First-principles data

Formula & Space group & Case & Functional & Remark & Result \\
\hline
hexagonal WHfN₂ & P6̄, #174 & - & GGA-PBE & - & calculated VBM–CBM gap 0.00 eV \\
orthorhombic MoWTa₂ & Immm, #71 & - & EAM (force field) & - & volume per atom 16.7 Å3/atom \\
hexagonal Mg₄CaSr & P6₃mc, #186 & - & r²SCAN & doubtful: it includes the strain energy of another functional's geometry & energy of mixing ΔE_mix (reference states: CaMg₂ and SrMg₂, both in space group P63/mmc) 3.294 meV/atom \\
monoclinic PdSeS & P2₁/c, #14 & v_Pd× (site 1 of 2), 24-atom cell, from the pure elements & rVV10 & - & defect formation enthalpy ΔHf 1.44 eV \\
orthorhombic LiAgS & Cmcm, #63 & (100) surface plane, 4.5 Å film & PBE0@PBE & - & calculated VBM–CBM gap 4.13 eV \\
monoclinic GaRu₂P & P2₁, #4 & (100) surface plane, 14.1 Å film & PET-OMat-S (machine-learned potential) & - & E_surf 1.85 J/m2 \\
rhombohedral AlScO₃ & R3̄, #148 & - & GGA-PBE & - & hole effective mass mh* harmonically averaged over directions 2.034 m_e \\
MoWSi₄ & - & (100) surface slab, about 9 Å thick ({110} on the underlying tetragonal axes), with Nb for the outermost Mo & GGA-PBE & - & WF 4.02 eV \\